Calculated properties

## monoclinic ZrO2 (P21/c), vanadium (V, which isn't a vacancy) on Zr's site, charge +2, spin 1/2, about C1 symmetry, nucleus: Zr with 7 O at 2.01 to 2.32 Å, 2.15 Å from the atom with the most spin
HSE06 hybrid DFT results
remark: not checked against measurements; a lower, rearranged state exists
⁹¹Zr quadrupole coupling constant C$_Q$: -25.8 MHz
quadrupole asymmetry parameter: 0.83